| compound | space group | system | functional | result |
|---|---|---|---|---|
| cubic KOs2S6 | Fd-3m, #227 | - | PET-OMat-S (machine-learned potential) | volume 24.7 Å³/atom |
| orthorhombic InGaAsSb | Pmm2, #25 | - | LDA | energy of formation -0.16 eV/atom |
| tetragonal InGaAs2 | P-4m2, #115 | using the InGaP2 cell parameters | PBE+D3(BJ) | lowest optical phonon at the zone centre (negative if imaginary) 27.76 cm⁻¹ |
| tetragonal lithium titanium silicate (Li2TiSiO5) | P4/nmm, #129 | - | r²SCAN | volume 10.1 Å³/atom |